A Ga atom (bonded to 4 O at 1.81 to 1.85 Å) in amorphous InGaZnO4 of low density (5.24 g/cm³) (defect-free, quenched sample 5) was studied in r2SCAN with semicore states (remark: such values missed their lab check; a learned potential made the glass), where its ⁷¹Ga quadrupolar coupling constant C_Q equals 13.6 MHz.